HSE06 on r2SCAN+rVV10 geometries run on Mg/Ta co-substituted wurtzite AlN with cation-site fractions of 25% Mg and 12.5% Ta, (0001) layer under equibiaxial strain of +1%, one Al30Mg12Ta6N48 special quasi-random cell, domain-wall-free polarity inversion through the h-BN-like layered structure finished: theoretical Eg (at the transition state) = 1.62 eV
DD-PBE0 on r2SCAN+rVV10 geometries run on SrTiO3 (perovskite, 8 f.u. cell, 4 Ca in place of Sr), one quasi-random cell, (001) film clamped to the lattice of SrRuO3, space group Pm (remark: not checked against measurements; for one orientation of the dopants) finished: theoretical Eg = 3.70 eV
DFT-PBEsol run on wurtzite GaN with Zn on 6.25% of the cation sites and Mo on 2.08% of the cation sites, stress-free, one quasi-random Ga44Zn3MoN48 cell (remark: the same calculation in HSE06 missed its lab check) finished: theoretical Eg (counting any defect levels) = 0.88 eV
HSE06 on r2SCAN+rVV10 geometries run on planar-constrained hexagonal h-AlN with 4.17% of the cations replaced by B, on a wurtzite-phase (0001) template at +2% epitaxial strain, single quasirandom Al46B2N48 supercell (remark: this method missed its lab check) finished: theoretical Eg (counting any defect levels) = 4.63 eV
HSE06 on r2SCAN+rVV10 geometries run on polar orthorhombic (Pca21) ZrO2 with Mn on 9.38% of the cation sites and compensating vacancies on 4.69% of the O sites, stress-free, one quasi-random Zr29Mn3O61 cell (remark: not checked against measurements; a more distorted form of the stress-free polar phase is lower) finished: theoretical Eg (counting any defect levels) = 3.38 eV
HSE06 on r2SCAN+rVV10 geometries run on Si-doped antipolar orthorhombic Pbca ZrO2 with 3.12% of the cation sites occupied by Si, zero pressure, one Zr31SiO64 SQS (remark: not checked against measurements) finished: theoretical Eg (counting any defect levels) = 5.19 eV
DFT-PBEsol run on antipolar Pbca phase of ZrO2, coherent with the (001) plane of the polar phase at -1% biaxial strain, in its own most stable orientation (remark: not checked against measurements) finished: theoretical Eg = 3.82 eV
DFT-r2SCAN run on ZrO2:Ti (Pca2₁, Ti on 6.25% of cation sites), -3% biaxial strain relative to the polar phase's (001) plane, lowest-energy orientation for this phase, one Zr30Ti2O64 SQS cell (remark: not checked against measurements) finished: theoretical Eg (counting any defect levels) = 3.49 eV
HSE06 on r2SCAN+rVV10 geometries run on Pca2₁ HfO2 with 3.12% Ba on cation sites, compensated by vacancies on 1.56% of O sites, (111) film, -1% biaxial strain, Hf31BaO63 SQS cell, homogeneous polarization switching via Pbcm with O crossing the cation planes finished: theoretical Eg (at the transition state) = 5.19 eV
r2SCAN+rVV10 run on antipolar o-ZrO2 (Pbca) containing 6.25% Al and 6.25% Ga on a cation basis plus compensating V_O on 3.12% of the O sublattice, zero pressure, one Zr28Al2Ga2O62 SQS (remark: not checked against measurements) finished: theoretical Eg (counting any defect levels) = 4.19 eV
HSE06 on r2SCAN+rVV10 geometries run on planar-constrained hexagonal h-Al0.67Sc0.33N with 4.17% of the cations replaced by Y, zero pressure, one Al30Sc16Y2N48 SQS (remark: this method missed its lab check) finished: theoretical Eg (counting any defect levels) = 2.52 eV
DFT-HSE06 run on HfO2:Ce (Pca2₁, Ce on 12.5% of cation sites), zero pressure, one Hf28Ce4O64 SQS (remark: not checked against measurements) finished: theoretical Eg (counting any defect levels) = 4.00 eV